Calculated properties

Measurements on B2O3 (hexagonal, P3121) find a formation enthalpy of -1272 kJ/mol.
Q: What does DFT (r2SCAN) give for boric oxide (Cc, monoclinic)?
A: The E_form is -2.51 eV per atom.

Q: What does r2SCAN+rVV10 give for Ir4OS7 (P2/m, monoclinic)?
A: The E_form is -0.51 eV per atom.

Task: estimate the DFT (r2SCAN) result for iridium sesquioxide (Pmn21, orthorhombic).
Answer: volume 11.1 Å3/atom

Q: What does DFT (r2SCAN) give for SrMg3In (R3m)?
A: The E_form is -0.18 eV per atom.

Q: What does DFT (r2SCAN) give for Au2PdV3 (C2/m, monoclinic)?
A: The ρ_calc is 11.73 g/cc, the energy above the convex hull of competing phases is 82 meV per atom, the crystal binding energy relative to isolated atoms is 4.27 eV per atom and the density of states at the Fermi energy is 0.86 per eV per atom.

Task: estimate the r2SCAN+rVV10 result for WAlO5 (P-1, triclinic).
Answer: volume 10.5 Å3/atom

Q: What does the RPA on the bulk modulus (on r2SCAN's orbitals) give for LiAlW2N4 (Pnnm)?
A: The B0 (RPA) is 283 GPa.

Task: estimate the DFT (PBEsol) result for the (10-12) MoCoN2 surface (P63/mmc, hexagonal) (nonmagnetic calculation).
Answer: specific surface energy 2.22 J/m^2

Task: estimate the DFT (r2SCAN) result for Ir2Ba3O9 (R-3c, rhombohedral).
Answer: calculated bandgap 1.15 eV

Q: What does r2SCAN+rVV10 give for MoVO5F (Pm, monoclinic)?
A: The ρ_calc is 4.26 g/cc and the crystal binding energy relative to isolated atoms is 5.60 eV per atom.

Q: What does DFT (r2SCAN) give for the (103) Be4CaCN2 surface (P4/mmm, tetragonal)?
A: The specific surface energy is 1.42 J/m^2.

Q: What does DFT (r2SCAN) give for ScFeO3 (Pnma, orthorhombic)?
A: The ρ_calc is 4.83 g/cc, the energy above the convex hull of competing phases is 55 meV per atom and the crystal binding energy relative to isolated atoms is 6.16 eV per atom.